Calculated properties

Within r²SCAN, Ba2YFe3O8 in #123 is found to have a ΔEf of -2.50 eV atom⁻¹.

Ag7Mg in Fmmm was studied in r²SCAN, where its ΔEf equals -0.06 eV atom⁻¹.

NbV3Co4Si4 in Pm was studied in PET-OMat-S (machine-learned potential), where its ΔEf equals -0.62 eV atom⁻¹.

Sr3ZrTi2O9 in #164 was studied in HSE (remark: doubtful: it includes the strain energy of another functional's geometry), where its ΔEf equals -3.35 eV atom⁻¹.

Within HSE, CsMgBiBr6 in #163 is found to have a ΔEf of -1.42 eV atom⁻¹.

Within vdW-DF-cx, Cs3NaTe4 in Immm (remark: doubtful: it includes the strain energy of another functional's geometry) is found to have a ΔEf of -0.93 eV atom⁻¹.

Within r²SCAN, Nb7Ru in #229 is found to have a ΔEf of -0.13 eV atom⁻¹.

In the lab, In2Te3 (F-43m) shows a formation enthalpy of -191.6 kJ/mol (298.15 K). Within GGA-PBEsol, In2Te3 in Fdd2 is found to have a ΔEf of -0.17 eV atom⁻¹.

Th2FeSnN2As2 in #115 was studied in MACE-MPA-0 (machine-learned potential), where its ΔEf equals -0.91 eV atom⁻¹.

Within HSE, ordered Nb2In0.5Ga0.5C in #187 (remark: doubtful: it includes the strain energy of another functional's geometry) is found to have a ΔEf of -0.64 eV atom⁻¹.

Within DFT-LDA, ordered Ge0.5Sn0.5PbC in #119 (remark: doubtful: it includes the strain energy of another functional's geometry) is found to have a ΔEf of 1.06 eV atom⁻¹.

Within r²SCAN, In2Ge in #225 is found to have a ΔEf of 0.12 eV atom⁻¹.

PbSn2Mg2Te5 in #107 was studied in PET-OMat-S (machine-learned potential), where its ΔEf equals -0.50 eV atom⁻¹.

Ba2IrCuO6 in #87 was studied in MACE-MPA-0 (machine-learned potential), where its ΔEf equals -1.67 eV atom⁻¹.

VRhCoPt in #47 was studied in MS-PBEl (remark: doubtful: it includes the strain energy of another functional's geometry), where its ΔEf equals -0.46 eV atom⁻¹.

MnPdGa2 in #123 was studied in GGA-PBEsol (remark: not the ground state), where its ΔEf equals -0.37 eV atom⁻¹.